cubic Ni3Hf in Pm-3m was studied in SOGGA, where its volume equals 12 Å³ per atom. tetragonal NiPdGe in P4/nmm (-0.5% [001] uniaxial strain) was studied in rMS-RPBEl, where its volume equals 13 Å³ per atom. Within DFT-LDA, monoclinic InNaK2I4 in P2/m (+0.75% [010] uniaxial strain) is found to have a volume of 38 Å³ per atom. Within HSE06 hybrid DFT, monoclinic LiO8 in Cm (at a pressure of 1.5 GPa) (remark: doubtful: it relaxed to a cell whose proportions differ from the given one's by over 8%) is found to have a volume of 10 Å³ per atom.